At the LAK on r2SCAN geometries level, an O atom (bonded to 1 In, 1 Ga and 1 Zn; to 2 In, 1 Ga and 1 Zn without the defect; 3.65 Å from the defect) at an O vacancy holding two H (charge 0; as two H on metals; the missing O was bonded to 2 Ga and 1 Zn; nearest metals Ga at 1.9 Å, Zn at 2.1 Å, Ga at 2.2 Å, In at 3.4 Å and Ga at 3.7 Å) in low-density amorphous structure of InGaZnO4 at 5.24 grams per cubic centimetre (remark: such values missed their lab check; a learned potential made the glass) shows a NQCC C_Q for ¹⁷O of 3.28 MHz. At the DFT-r2SCAN level, an O atom (bonded to 3 In and 1 Zn; 2.82 Å from the defect) at an O vacancy holding one H (charge +1; as H on metal; the missing O was bonded to 3 In; nearest metals In at 2.1 Å, In at 2.3 Å, In at 2.4 Å, In at 2.9 Å and Zn at 3.2 Å) in amorphous multicomponent oxide with In, Ga and Zn cations in a mole ratio of 10:1:1 (remark: such values missed their lab check; a learned potential made the glass) shows a NQCC C_Q for ¹⁷O of -2.14 MHz and an electric-field-gradient (EFG) asymmetry η of 0.04. At the HSE06 on r2SCAN geometries level, an O atom (bonded to 1 In and 2 Ga; 2.89 Å from the defect) at an O vacancy (charge 0; the missing O was bonded to 1 In, 1 Ga and 2 Zn; nearest metals Ga at 1.7 Å, Zn at 1.8 Å, Zn at 1.9 Å, In at 2.6 Å and Ga at 3.3 Å) in amorphous multicomponent oxide with In, Ga and Zn cations in a mole ratio of 3:1:2 (remark: such values missed their lab check; a learned potential made the glass) shows a NQCC C_Q for ¹⁷O of 6.16 MHz. According to DFT-r2SCAN, an O atom (bonded to 4 In at 2.13 to 2.35 Å) (the higher in coupling of 2 such) in amorphous In2O3 (defect-free, melt-quenched sample 1) (remark: such values missed their lab check; a learned potential made the glass; the sign means little, as η is near 1) has a NQCC C_Q for ¹⁷O of 2.93 MHz and an electric-field-gradient (EFG) asymmetry η of 0.93.